First-principles data

1. In5AlAs5P (space group Pmm2): DFT-r2SCAN conduction-band effective mass 0.04 mₑ
2. Al4GaP5 (space group I-4): DFT-PBE (remark: doubtful) conduction-band effective mass 0.34 mₑ
3. HfGeSn4N8 (space group Pm): DFT-PBEsol conduction-band effective mass 0.17 mₑ
4. Zr2HfSe6 (space group R-3), isolated sheet, 1 ML: PBE+D3(BJ) conduction-band effective mass 0.33 mₑ
5. Bi4S4I3Cl (space group Pm): r2SCAN+D3(BJ) conduction-band effective mass 0.43 mₑ
6. Bi2Ag2KCs3 (space group Pm): PBE+D3(BJ) conduction-band effective mass 0.19 mₑ
7. GaIn3Te2SeS (space group Cm): r2SCAN+D3(BJ) conduction-band effective mass 0.13 mₑ
8. BiNaF4 (space group R-3m): DFT-PBE (remark: doubtful) conduction-band effective mass 1.32 mₑ
9. Sb2Se2Te (space group R-3m), isolated sheet, 2L: r2SCAN+D3(BJ) (remark: doubtful: the k-points may have missed a band edge, or a crossing of bands) conduction-band effective mass 0.11 mₑ
10. SnSiO4 (space group P2_1): DFT-PBE conduction-band effective mass 0.59 mₑ
11. In6Se5S (space group Cm), sheet, 1 layer: r2SCAN+D3(BJ) conduction-band effective mass 0.21 mₑ
12. CuNaCl2 (space group P3m1): r2SCAN+D3(BJ) conduction-band effective mass 0.35 mₑ
13. NbTaYLaO8 (space group P2): DFT-PBEsol conduction-band effective mass 2.12 mₑ
14. In2SeS (space group R3m), sheet, 1 layer: DFT (LDA) conduction-band effective mass 0.19 mₑ
15. Zr4SnHf3S16 (space group C2/m): DFT (LDA) (remark: doubtful: the gap is so narrow that the bands may be inverted) conduction-band effective mass 0.49 mₑ
16. SnGeSi2O8 (space group P1): PBE+D3(BJ) conduction-band effective mass 0.69 mₑ
17. MgCd2Zn3O6 (space group P31m): r2SCAN+D3(BJ)-ATM conduction-band effective mass 0.20 mₑ
18. CdTeMoO6 (space group P-421m), sheet, 2 layers: DFT-PBE conduction-band effective mass 1.10 mₑ
19. Nb2Br7Cl (space group Cm): r2SCAN+D3(BJ)-ATM conduction-band effective mass 1.94 mₑ
20. GeBi2Te4 (space group R-3m): rev-vdW-DF2 conduction-band effective mass 0.12 mₑ
21. 4H-GaSe, isolated sheet, 1 ML: r2SCAN+D4 conduction-band effective mass 0.17 mₑ
22. Sn2TiS6 (space group C2/m), isolated sheet, 1 ML: DFT (LDA) conduction-band effective mass 0.63 mₑ
23. SnSi2Ge3 (space group Imm2): DFT-PBEsol (remark: doubtful: the gap is so narrow that the bands may be inverted) conduction-band effective mass 0.27 mₑ
24. BeF2 (space group P6_222): PBE+D3(BJ) conduction-band effective mass 0.61 mₑ
25. InP3O9 (space group Cc): DFT (LDA) conduction-band effective mass 0.63 mₑ
26. Ga2Al3P3As2 (space group Cm): DFT-PBE (remark: doubtful) conduction-band effective mass 0.36 mₑ
27. CsKAg4Cl4IBr (space group Pm): DFT-PBEsol conduction-band effective mass 0.45 mₑ
28. BaSrH3NO6 (space group P-6): DFT-PBEsol conduction-band effective mass 2.72 mₑ
29. SnCdLi2S4 (space group Pmn2_1): DFT-PBE conduction-band effective mass 0.27 mₑ
30. PbSrO3 (space group Cmcm): DFT (LDA) conduction-band effective mass 0.20 mₑ
31. Mg2PbI3Br3 (space group Pm): PBEsol+D3(BJ) (remark: doubtful) conduction-band effective mass 0.86 mₑ
32. NbVO5 (space group P2/m): LAK (remark: doubtful) conduction-band effective mass 1.43 mₑ